Simulation summary

Compound  Symmetry  System  Functional  Work function φ [eV]
Fe1 Ir2 Pd1 (11-20)  R3m  6.7 Å film  r2SCAN  4.63